Task: estimate the PBEsol ΔSCF on r2SCAN+rVV10 geometries result for a C atom (in a molecule with no bond to the surface; bonded to 3 H and Si; one of 3 alike) of intact adsorbed SiMe3(NEt2) on α-cristobalite SiO2(101) with 4.9 single silanols per nm² (coverage 0.61 per nm²) (remark: not checked against measurements).
Answer: core-level C 1s binding-energy shift (relative to C bonded to 3 H and Si in gaseous SiMe3(NEt2)) -0.13 eV